Simulation summary

Compound & Symmetry & Method & Computed Eg [eV] \\
\hline
YTaF8 & Pm-3m, no. 221 & r2SCAN+rVV10 & 4.28 \\
Sc2ZrFe & Cmcm, no. 63 & PBEsol & 0.00 \\